Simulation summary

With HSE, we obtain for a vacancy–Sn defect pair (Va_Ga–Sn_Ga) in wurtzite GaN (P6₃mc, No. 186) (charge 0, spin 1, about Cs symmetry, nucleus: Ga with 4 N at 1.92 to 1.95 Å, 1.93 Å from the atom with the most spin, mean of 2 alike) (remark: the isotropic part lacks core polarization) a ⁶⁹Ga isotropic hyperfine coupling of -49.1 MHz and an axial hyperfine coupling constant b of ⁶⁹Ga (with A∥ = a + 2b) of 1.68 MHz.
Calculations on Mo on Ga's site in beta-Ga2O3 (C2/m) (charge 0, spin 3/2, on the Ga site with 6 O at a mean 2.00 Å, about Cs symmetry, nucleus: Ga with 4 O at 1.82 to 1.86 Å, 3.4 Å from the atom with the most spin, mean of 2 alike) with r2SCAN on HSE06 geometries (remark: the isotropic part lacks core polarization; in a test radical the isotropic part was over 25% off the all-electron value) yield a ⁶⁹Ga isotropic hyperfine coupling of 22.9 MHz and an axial hyperfine coupling constant b of ⁶⁹Ga (with A∥ = a + 2b) of 0.92 MHz.